First-principles data

compound	space group	case	theory	result
PbIn2La	P4/mmm, no. 123	-	DFT (r2SCAN)	unscreened Drude plasma frequency ħω_p 6.33 eV; minimum unscreened plasma energy over polarizations 6.27 eV; first (lowest) plasmon energy 12.25 eV; −Re(ε)/Im(ε) at a wavelength of 633 nm 0.87; percentage of solar radiation absorbed by an opaque slab 27 %; fraction of daylight transmitted by a 10-nm-thick film 24 %
Al5RhSc6	Cmmm, no. 65	-	DFT (r2SCAN)	spectral width of the hyperbolic regime 0.00 eV; avg. Im ε_inter for λ from 800 to 2500 nm 36
MoPt9Al2	P4/mmm	-	DFT (r2SCAN)	Fermi-level DOS including spin-orbit effects 0.43 per eV per atom
FeMn2B2	P4/mbm, no. 127	-	DFT (r2SCAN)	number of electrons in occupied 3d states per Mn atom 5.8; centre of gravity of the occupied Mn 3d states with respect to the Fermi energy -2.55 eV; number of electrons in occupied 3d states per Fe atom 6.8; centre of gravity of the occupied Fe 3d states with respect to the Fermi energy -2.47 eV; number of electrons in occupied 2p states per B atom 2.7; centre of gravity of the occupied B 2p states with respect to the Fermi energy -4.65 eV
CaRb2BrCl3	Immm, no. 71	-	r²SCAN+rVV10	absolute value of the nuclear quadrupole coupling constant of calcium 1.16 MHz; frequency of the uppermost Ca NQR line 0.238 MHz; electric field gradient Vzz at Br 4.56 ×10²¹ V/m²; (Vxx − Vyy)/Vzz at the Br site 0.68; absolute value of the nuclear quadrupole coupling constant of bromine 34.0 MHz; frequency of the uppermost Br NQR line 18.3 MHz
V3Mn	Pm-3n	-	DFT (r2SCAN)	volume 13.1 Å³/atom
AuAg2SbSe4	I-4, no. 82	-	r²SCAN+rVV10	mean Ag Bader volume 23.6 Å3; mean Au Bader volume 27.0 Å3; mean Sb Bader volume 24.1 Å3; mean Se Bader volume 29.3 Å3
Pb2TeO6	P-31c, no. 163	-	r²SCAN shifted to the HSE06 gap	calculated absorption edge offset above Eg 0.46 eV; E_onset (direct absorption, α = 10/μm) 3.39 eV; direct absorption coefficient at 589 nm 0.00 per μm; ideal PCE at 0.5 μm absorber thickness (direct transitions only) 7.4 %
LiHSO4	P21/c	-	r²SCAN+rVV10	elastic constant C11 25.2 GPa; elastic constant C12 16.6 GPa; elastic constant C13 14.5 GPa; elastic constant C22 68.5 GPa; elastic constant C23 22.2 GPa; elastic constant C33 52.9 GPa
PtCs2Se2	Immm, no. 71	-	r²SCAN+rVV10	electric field gradient Vzz at Cs 8.12 ×10²¹ V/m²; (Vxx − Vyy)/Vzz at the Cs site 0.94; absolute value of the nuclear quadrupole coupling constant of cesium 0.673 MHz; frequency of the uppermost Cs NQR line 0.131 MHz; electric field gradient Vzz at Se -24.3 ×10²¹ V/m²; (Vxx − Vyy)/Vzz at the Se site 0.45
Ag2ZnSiO4	Pc	-	DFT (r2SCAN)	number of electrons in occupied 2p states per O atom 5.2; mean energy of the filled oxygen 2p states measured from the valence band edge -3.51 eV
CrSbO4	Cmmm	-	r²SCAN+U	electron DOS effective mass 0.58 m_e; conduction band effective density of states Nc at 300 K 1.1e+19 cm^-3; E(next same-spin CB) − E(lowest CB) 1.54 eV; effective mass of a hole (m*h) 3.4 m_e; density-of-states mass md* for holes 4.8 m_e; effective density of states at the valence band edge at 300 K 2.6e+20 cm^-3
SnCuRhSc	F-43m, no. 216	119Sn Mössbauer parameters	DFT (r2SCAN)	chemical isomer shift of tin relative to SnO2 or CaSnO3 1.33 mm/s; Sn quadrupole splitting 0.00 mm/s
Ta2W3Mo2	R-3m	-	DFT (r2SCAN)	electric field gradient Vzz at Ta 2.71 ×10²¹ V/m²; (Vxx − Vyy)/Vzz at the Ta site 0.00; absolute value of the nuclear quadrupole coupling constant of tantalum 207 MHz; frequency of the uppermost Ta NQR line 44.5 MHz; electric field gradient Vzz at Mo 0.33 ×10²¹ V/m²; (Vxx − Vyy)/Vzz at the Mo site 0.00
Na2Ho2B2TeO10	P21/c	-	DFT (r2SCAN)	minimum boron–oxygen bond distance d_min 1.35 angstrom; minimum tellurium–oxygen bond distance d_min 1.90 angstrom; minimum holmium–oxygen bond distance d_min 2.18 angstrom; minimum sodium–oxygen bond distance d_min 2.32 angstrom
Ir5Sc2SiB2	P4/mbm, no. 127	-	DFT (r2SCAN)	reflectance dip wavelength 700 nm; R at the reflectance dip 42 %
La4NSe2S	P2/m, no. 10	-	r²SCAN+rVV10	real part ε1 of the complex permittivity for 633 nm light -0.89; ε2 at 633 nm 2.3
Y(OH)Se	P21/m	-	DFT (r2SCAN)	incompressibility 66 GPa
CuNb4P	P4/mcc, no. 124	-	DFT (r2SCAN)	formation enthalpy -0.40 eV atom⁻¹
Rb3PbNp2O9	P-3m1	-	r²SCAN+U	number of electrons in occupied 4p states per Rb atom 5.9; mean energy of the filled rubidium 4p states measured from the valence band edge -9.57 eV; number of electrons in occupied 6s states per Pb atom 1.4; mean energy of the filled lead 6s states measured from the valence band edge -6.58 eV; number of electrons in occupied 6p states per Pb atom 0.9; mean energy of the filled lead 6p states measured from the valence band edge -4.00 eV
alpha-NpNa2O4	-	-	DFT (r2SCAN)	energy separation to the next valence band of the same spin 0.00 eV
VLiK2As2	Ibam, no. 72	-	r²SCAN+rVV10	volume 24.5 Å³/atom
K2H2Po	C2/c	-	r²SCAN+rVV10 shifted to the HSE06 gap	RI (long-wavelength limit) 1.97; ε∞ 3.89; real part of the complex refractive index at 589 nm 2.10; long-wavelength refractive-index anisotropy 0.042; double refraction for 589 nm light 0.058; Abbe value 9.5
MoNpO4	Cmmm, no. 65	-	r²SCAN+U	energy above the convex hull 171 meV atom⁻¹; theoretical density 8.24 g/cc